Within DFT-PBE, Nb8As5P3 (P1) is found to have an E$_{form}$ of -0.8 eV atom⁻¹.